Computed values

BEEF-vdW on rescaled rev-vdW-DF2 geometries run on interstitial hydrogen beneath the stepped Ru(10-15) surface, 1.0 H nm⁻², minimum-energy subsurface site no deeper than 2.15 Å (remark: the same calculation in rev-vdW-DF2 missed its lab check on pure metals) finished: ΔE_abs for ½ H2(g) → H(abs) (exothermic negative) = 0.50 eV, energy relative to adsorbed H = 0.98 eV
PBEsol ΔSCF on r2SCAN+rVV10 geometries run on clean amorphous InGaZnO4 surface, Cl atom (in BCl2; bonded to B, and to Zn of the surface) of reacted BCl3 (split into BCl2 (on O and Zn) and Cl (on Ga)), surface coverage 0.86 nm⁻² (remark: not checked against measurements; one small patch, and a learned potential made the glass; other products may be lower) finished: EB(Cl 2p3/2) − EB(Cl 2p3/2, Cl bonded to B in BCl3 gas) = -0.94 eV
transition-state theory on rev-vdW-DF2//r2SCAN+rVV10 run on model SiOCH: methylated a-SiO2, 2.8 Si-CH3 nm⁻², 1.4 OH nm⁻², reaction O-[C4H12NSi]* + Hf(NMe2)4 → O-Hf(NMe2)3* + [C4H12NSi]NMe2 (Hf(NMe2)4 = tetrakis(dimethylamido)hafnium) at a full inhibitor layer of bis(dimethylamino)dimethylsilane (bound by SiMe2(NMe2)2 + H* → SiC4H12N* + C2H7N; 0.7 per nm²), supercell area 1.45 nm², p_gas = 10 Pa (remark: not checked against measurements; one patch of a glass that a learned potential made; the slab may have a lower form; with estimated vibrations) finished: log10 of net reaction events per site per second at 150 °C, disregarding competing reactions = -23.6, log10 of net reaction events per site per second at 250 °C, disregarding competing reactions = -20.1, log10 of net reaction events per site per second at 350 °C, disregarding competing reactions = -17.7
r2SCAN on r2SCAN+rVV10 geometries run on amorphous HfO2 bearing 6.7 OH groups per square nanometer, C atom (bonded to H and 2 N; C-N 1.33 to 1.35 Å) of intact adsorbed 1,2,4-triazole, surface coverage 0.84 nm⁻² (remark: one small patch, and a learned potential made the glass) finished: net Bader charge of the carbon atom in the ground state = 1.07 e
r2SCAN meta-GGA run on initially bare Si(100), with buckled dimers (p(2×2)), then modified (added HBr: 1.7 per nm²), recoil ejection of Br from the surface, kick along the outward normal to the Br atom, which has 1 Br-Si bond to the surface and is outermost, 1.18 nm² cell at 0 K (remark: Bader's method divides the host's own bonds unreliably) finished: mean Bader charge on the bonded Si neighbors before the kick = 0.51 e
rev-vdW-DF2 run on decomposition of surface-bound HCHO to surface-bound CH2 and oxygen adatom on Mo(321) (remark: this method missed its lab check) finished: activation barrier relative to the adsorbed reactant = 0.22 eV, transition-state energy relative to the gas-phase reactant = -2.30 eV
rev-vdW-DF2//r2SCAN+rVV10 run on (0001) surface of fluorinated α-Al2O3, 15.3 F atoms/nm², reaction Al(OCH3)* + 2 F* → Al vacancy + AlF2(OCH3)(g) at a top Al atom (originally bonded to 3 O and 3 F), 1.37 nm^2 surface supercell (remark: not checked against measurements) finished: desorption energy of the etching product = 4.34 eV
r2SCAN on r2SCAN+rVV10 geometries run on Nb-substituted 2H-WS2 (P63/mmc, 4.17% of W replaced, N_Nb = 7.7×10²⁰ cm⁻³), charge-neutral periodic doped supercell of the layered bulk, at the pristine r2SCAN+rVV10 lattice parameters (remark: the same calculation in HSE06 missed its lab check) finished: effect of spin-orbit interaction on the optical effective mass m*_opt (pure host, rigid bands, equal hole count) = 0.0 %